DFT results

CuS2 (copper disulfide) in Pa-3, no. 205, (001) slab, 8.6 Å thick layer
functional: r²SCAN
work function: 5.29 eV

LiAlS2 (lithium aluminum disulfide) in P3m1, no. 156, (11-20) slab, 11.3 Å thick layer
functional: r²SCAN
remark: doubtful: it includes the strain energy of another functional's geometry
γ_surf: 0.34 J/m2